r2SCAN+rVV10 run on Cmc21 Rb2Se3(010) on Fd-3m Si(100), fit 2 finished: work of separation = 0.836 J m-2, shortest distance across the interface = 2.41 Å, interface dipole barrier = -2.95 eV
HSE06 with r2SCAN's spin-orbit shift run on 1L-PbBi2Te4/1L-Bi2Se3 finished: calculated band gap of the bottom layer = 0.915 eV
r2SCAN+rVV10 with HSE06 band edges run on Fm-3m TbAs(100) on I4/mmm Ba3In2O6(001) (remark: this method failed a lab check: a barrier's change between two metals on one substrate; 4f levels left out) finished: φBn = -0.277 eV, φBp = 2.39 eV
r2SCAN+rVV10 run on ZnO (F-43m) finished: crystal density = 5.78 g cm⁻³, energy above the convex hull of competing phases = 9 meV per atom, crystal binding energy relative to isolated atoms = 3.92 eV atom⁻¹; vs observed: ZnO (P63mc): cohesive energy = 173.8 kcal/mol, or 3.768 eV per atom (atomization energy per formula unit); ZnO (wurtzite, P63mc): density = 5.675 g/cm³ (298 K, X-ray)